| Compound | Symmetry | Case | Theory | Remark | Result |
|---|---|---|---|---|---|
| Al-terminated NiAl(100) slab with In substituted at one Al site 2.9 Å below the surface | - | - | r²SCAN+rVV10 on rescaled rev-vdW-DF2 geometries | the same calculation in rev-vdW-DF2 missed its lab check on pure metals | segregation energy relative to the equivalent site 5.7 Å below the surface (negative if this site is favored) -0.20 eV |
| Ti | P6$_3$/mmc | Ti-site Zr at the energy barrier top for 1/3[$\bar{1}$2$\bar{1}$0] shear on (10$\bar{1}$0) | DFT-r2SCAN | not checked against measurements; this method probably overstates the magnetism | segregation energy at the site closest to the fault plane (negative = bound) -0.275 eV |
| GaP | F-43m | O on P's site at the antiphase boundary on (110), after sliding sideways from the ideal structure, charge +1 | HSE06 on r²SCAN geometries | not checked against measurements; the cell has little or no gap; the reference site may not be converged; the charge may not stay on the guest | segregation energy at the site closest to the fault plane (negative = bound) 0.773 eV; E$_{seg}$ at the most stable site near the fault, negative for binding -0.299 eV |
| Ta | Im$\bar{3}$m | Ta-site Fe at the energy barrier top for 1/2[1$\bar{1}$1] shear on (110) | RPBE on r²SCAN geometries | not checked against measurements; this method finds another magnetic state | segregation energy at the site closest to the fault plane (negative = bound) 0.044 eV |